First-principles data

Crystal	Symmetry	System	Method	Remark	Result	measured
C15 YFe2	Fd-3m	-4.5% biaxial strain in the (111) plane	RPBE	-	density of states within about 0.2 eV of the Fermi level 0.964 states/eV per atom; spin polarisation near the Fermi level -5.52 %; largest spin moment on one atom 1.870 μB	unstrained YFe2 (MgCu2 type, Fd-3m): ordered moment = 1.77 μB (for Fe)
CdAu2Pt2Ge	P-6m2	at 3 GPa	PW91	-	density of states within about 0.2 eV of the Fermi level 0.391 states/eV per atom	-
AlCu2Ag2	Immm	-	DFT-PBEsol	-	density of states within about 0.2 eV of the Fermi level 0.279 states/eV per atom	-
SrZn2Ag	P4/mmm	-	PBE+D3(BJ)	-	density of states within about 0.2 eV of the Fermi level 0.528 states/eV per atom; mean Fermi velocity 5.206 10⁵ m/s	-
ZnSnTe2	R-3m	at 1 GPa	PW91	-	density of states within about 0.2 eV of the Fermi level 0.320 states/eV per atom; mean Fermi velocity 7.980 10⁵ m/s	-
NbTa4C5	I4/mmm	+2.4% shear strain between [001] and [110]	PW91	-	density of states within about 0.2 eV of the Fermi level 0.324 states/eV per atom	-
NbZrN2	P4/mmm	+1.2% biaxial strain in the (001) plane	PW91	-	density of states within about 0.2 eV of the Fermi level 0.472 states/eV per atom; mean in-plane stress, positive in tension 6.970 GPa	-
SnSSe	-	atomically thin sheet, on the lattice of WSSe	DFT (r2SCAN)	-	density of states within about 0.2 eV of the Fermi level 0.597 states/eV per atom	-
NiCoCaP2	I-4m2	+3.6% uniaxial strain along [001], other dimensions held	DFT-PBEsol	-	density of states within about 0.2 eV of the Fermi level 0.727 states/eV per atom; spin polarisation near the Fermi level -30.82 %; largest spin moment on one atom 0.589 μB; energy relative to the unstrained cell 9.666 meV/atom; uniaxial stress, positive in tension 5.730 GPa	-
cubic Laves phase Pt2La	-	-	WC	-	density of states within about 0.2 eV of the Fermi level 0.392 states/eV per atom	-
PtWTa2Si4	Pm	+1.5% uniaxial strain along [010]	DFT-PBE	-	density of states within about 0.2 eV of the Fermi level 0.588 states/eV per atom; energy relative to the unstrained cell 0.655 meV/atom; uniaxial stress, positive in tension 0.862 GPa	-
Pb4C3Ge	P3m1	-	rev-vdW-DF2	-	density of states within about 0.2 eV of the Fermi level 0.317 states/eV per atom	-
Li2F	P-3m1	+1.6% uniaxial strain along [11-20], other dimensions held	DFT-PBE	doubtful	density of states within about 0.2 eV of the Fermi level 0.138 states/eV per atom	-
ScMgB4	Pmmm	-	DFT-PBEsol	-	density of states within about 0.2 eV of the Fermi level 0.200 states/eV per atom	-
Bi2PbMg	P4/mmm	-	DFT (r2SCAN)	-	density of states within about 0.2 eV of the Fermi level 0.470 states/eV per atom; mean Fermi velocity 9.572 10⁵ m/s	-
Sn2NiPd	Pmc2_1	-	DFT-PBEsol	-	density of states within about 0.2 eV of the Fermi level 0.273 states/eV per atom	-